Compound & Symmetry & System & Method & Remark & Result \\
\hline
Ga3NPAs & Cm & Sb substituting for As (site 1 of 2), 1 in 6 & r2SCAN & - & unit-cell parameter a 12.29 Å; cell parameter along the b axis 3.701 Å; cell length c 10.37 Å; mean dopant–neighbour distance over the 4 closest atoms 2.543 Å; relative change in mean atomic volume 1.513 % \\
BaMgAuGa2 & Imm2 & (100) surface, 8.9 Å film & HISS+SOC & - & WF 3.46 eV \\
BaCu$_{2}$InS$_{4}$ & I$\bar{4}$2m, no. 121 & neutral barium monovacancy (V$_{\mathrm{Ba}}$), calculated in a cell of 32 atoms & r2SCAN & doubtful: the average over energy may be far from the value at the Fermi level itself, and can even change the other way & N(E) within ~0.4 eV of E$_{F}$ 0.414 states/eV per atom \\
RhPt$_{3}$Al$_{4}$ & R3, no. 146 & palladium substitutional on platinum (Pd$_{\mathrm{Pt}}$), 1 in every 12 substituted & optB88-vdW & doubtful: it includes the strain energy of another functional's geometry & ΔE$_{sub}$ 0.24 eV \\
ZrAl3 & C2/m & Sc substituting for Zr, 1 in 8 & PBEsol & - & ΔE$_{sub}$ 0.20 eV \\
NaCuC$_{2}$ & P4/mmm, no. 123 & - & PBEsol & - & ΔE$_{f}$ 0.42 eV atom⁻¹ \\
Ge$_{5}$Si$_{4}$C & Imm2, no. 44 & neutral silicon monovacancy (V$_{\mathrm{Si}}$) (site 2 of 4), calculated in a cell of 50 atoms & r2SCAN & doubtful: the average over energy may be far from the value at the Fermi level itself, and can even change the other way & N(E) within ~0.4 eV of E$_{F}$ 0.088 states/eV per atom \\
AuHS & Aem2 & neutral Au vacancy, 48-atom cell & rVV10 & - & calculated largest eigenvalue gap in the neighborhood of the Fermi level 1.845 eV; calculated ε(lowest unoccupied) − ε(highest occupied) 0.000 eV \\
AuI & Cmme, no. 67 & sulfur substitutional on iodine (S$_{\mathrm{I}}$), 1 in every 16 substituted & LDA & doubtful: it includes the strain energy of another functional's geometry & ΔE$_{sub}$ 1.18 eV \\
Mo2S2SeTe & - & As substituting for S (site 2 of 2) in a sheet, 25% As & r2SCAN+rVV10 & doubtful & WF 5.26 eV \\
HfNb$_{2}$Si$_{2}$C$_{5}$ & Cm, no. 8 & yttrium substitutional on niobium (Y$_{\mathrm{Nb}}$) (site 1 of 2), 1 in every 6 substituted & r2SCAN & - & unit-cell parameter a 5.750 Å; cell parameter along the b axis 3.319 Å; cell length c 14.10 Å; mean dopant–neighbour distance over the 4 closest atoms 2.308 Å; relative change in mean atomic volume 2.356 % \\
(100)-oriented La$_{2}$Cu$_{2}$O$_{5}$ surface & C2/m, no. 12 & film 6.1 angstroms in thickness & r2SCAN & - & surface energy per unit area 0.64 J/m² \\
(101)-oriented Lu$_{2}$BiO$_{2}$ surface & I4/mmm, no. 139 & film 7.2 angstroms in thickness & PBEsol & - & surface energy per unit area 1.04 J/m² \\
Mo$_{4}$Ge$_{3}$Si$_{5}$ & P4mm, no. 99 & neutral molybdenum on the germanium site (Mo$_{\mathrm{Ge}}$) (site 3 of 3), pure-element reservoirs, 48-atom supercell & LDA & doubtful: it includes the strain energy of another functional's geometry & E$_{f}$ 2.56 eV \\
YSiTe$_{3}$ & P$\bar{3}$1m, no. 162 & two-dimensional crystal, 2-layer-thick film & v2-sregTM & - & CBM depth below vacuum 4.75 eV \\
NbMo$_{3}$C$_{2}$N$_{2}$ & P$\bar{6}$m2, no. 187 & neutral molybdenum monovacancy (V$_{\mathrm{Mo}}$) (next to 6 C), pure-element reservoirs, 32-atom supercell & r2SCAN+D3(BJ)-ATM & - & E$_{f}$ 6.18 eV \\
BaThSb$_{2}$ & R$\bar{3}$m, no. 166 & - & HISS & - & calculated band gap 0.27 eV \\
Pb$_{2}$SnBr$_{6}$ & C2/m, no. 12 & - & HSE06 & - & calculated band gap 2.78 eV \\
Pt$_{3}$Pd$_{2}$Cu & P$\bar{3}$m1, no. 164 & - & EAM (force field) & - & G$_{H}$ 61.92 GPa; VRH-averaged elastic modulus E 171.1 GPa; c$_{11}$ 362.7 GPa; c$_{12}$ 212.5 GPa; c$_{13}$ 181.2 GPa; c$_{33}$ 310.8 GPa \\
CaCu$_{2}$O$_{3}$ & Pmmn, no. 59 & magnesium substitutional on copper (Mg$_{\mathrm{Cu}}$), 1 in every 16 substituted & HSE06 & doubtful: it includes the strain energy of another functional's geometry & ΔE$_{sub}$ -3.69 eV \\
Bi$_{8}$O$_{8}$Te$_{3}$S & P4/mmm, no. 123 & - & PBEsol & - & N(E) within ~0.4 eV of E$_{F}$ 0.049 states/eV per atom; mixing energy relative to Bi$_{2}$O$_{2}$S and Bi$_{2}$O$_{2}$Te in the Pnnm structure 11.92 meV per atom \\
Pb$_{4}$SSe$_{3}$ & Pmm2, no. 25 & neutral copper in an interstitial position (Cu$_{\mathrm{i}}$), pure-element reservoirs, 32-atom supercell & LDA & doubtful: it includes the strain energy of another functional's geometry & E$_{f}$ 0.83 eV \\
(10$\bar{1}$1)-oriented MgSnP surface & R$\bar{3}$m, no. 166 & film 7.6 angstroms in thickness & r2SCAN+SOC & - & N(E) within ~0.2 eV of E$_{F}$ 0.427 states/eV per atom \\
V3MnGa2C2 & P3m1 & Ni substituting for Mn, 1 in 4 & r2SCAN+rVV10 & - & N(E) within ~0.4 eV of E$_{F}$ 0.427 states/eV per atom; spin polarization near E$_{F}$ -11.98 %; total spin moment per cell 7.742 μ_B; maximum local spin moment 2.618 μ_B \\